DFT results

DFT-PBE predicts that tetragonal CrNbSi6W (I4mm) has a N(E) within ~0.2 eV of EF of 0.247 states/eV per atom.